Task: estimate the RPBE result for a regular Hf–O bond near the HfO2/GaN(0001) interface (1.4 Å into the amorphous HfO2 from interface 1, the Ga face, (0001), of GaN against HfO2, total charge 0, reaction: among the atoms of Hf-O + H2, a step that breaks H-H and forms O-H, Hf-H and Hf-H) (remark: one path at one site in one model; not checked against measurements).
Answer: energy of the initial state relative to the neutral site alone and H2 in the gas 1.59 eV and energy of the final state relative to the neutral site alone and H2 in the gas 1.54 eV

Q: What does r²SCAN+rVV10 give for oxygen vacancy near the a-Y2O3/a-SiO2 interface (1.3 Å into the amorphous Y2O3 from interface 1, total charge 0, reaction: among the atoms of the O vacancy + H2, a step that breaks Y-O, Y-H, Y-O and Y-H and forms Y-H, Y-O, Y-H and Y-H) (remark: one path at one site in one model; an end point may not be fully relaxed; not checked against measurements)?
A: The energy of the initial state relative to the neutral site alone and H2 in the gas is -1.99 eV.

Task: estimate the RPBE result for an O vacancy near the interface of amorphous Al2O3 on amorphous SiO2 (5.2 Å into the amorphous Al2O3 from interface 1, total charge 0, reaction: among the atoms of the O vacancy + H2, a step that breaks Al-O, Al-H, Al-H, Al-O, Al-H and Al-O and forms Al-O, Al-O, Al-O and Al-H) (remark: one path at one site in one model; not checked against measurements).
Answer: energy of the initial state relative to the neutral site alone and H2 in the gas -1.02 eV

Q: What does r²SCAN+rVV10 give for an S vacancy near the interface of amorphous HfO2 on monolayer MoS2 (1.5 Å into the monolayer MoS2 from interface 2, total charge 0, reaction: the S vacancy + H2 → 2 H on its cations) (remark: one path at one site in one model; not checked against measurements)?
A: The energy of the initial state relative to the neutral site alone and H2 in the gas is -0.03 eV and the energy of the final state relative to the neutral site alone and H2 in the gas is -0.27 eV.

Q: What does r²SCAN+rVV10 give for a regular Si-N bond near the interface of nitrided SiO2 on Si0.75Ge0.25(110) strained to Si (0.2 Å into the amorphous SiO2 from interface 1, total charge 0, reaction: Si-N + H2 → Si-H + H-N) (remark: one path at one site in one model; may include a change elsewhere in the stack; not checked against measurements)?
A: The energy of the initial state relative to the neutral site alone and H2 in the gas is 1.06 eV, the energy of the transition state relative to the neutral site alone and H2 in the gas is 2.07 eV and the energy of the final state relative to the neutral site alone and H2 in the gas is 0.24 eV.

Q: What does HISS give for oxygen vacancy near the a-HfO2/a-Al2O3 interface (0.1 Å into the amorphous Al2O3 from interface 1, total charge 0, reaction: the O vacancy + H2 → 2 H on its cations) (remark: one path at one site in one model; the vacancy has moved by the start; not checked against measurements)?
A: The energy of the initial state relative to the neutral site alone and H2 in the gas is -0.28 eV.

Q: What does r²SCAN+rVV10 give for a regular Si-O bond near the boundary between an amorphous HfO2 layer and its amorphous SiO2 underlayer (model 2) (0.7 Å into the amorphous SiO2 from interface 1, total charge 0, reaction: Si-O + H2 → Si-H + H-O) (remark: one path at one site in one model; an end point may not be fully relaxed; may include a change elsewhere in the stack; not checked against measurements)?
A: The energy of the initial state relative to the neutral site alone and H2 in the gas is -0.15 eV, the energy of the transition state relative to the neutral site alone and H2 in the gas is 2.52 eV and the energy of the final state relative to the neutral site alone and H2 in the gas is 1.89 eV.